DFT results

Q: What does r²SCAN give for CdZrO3 (space group No. 62)?
A: The bulk modulus K is 182 GPa.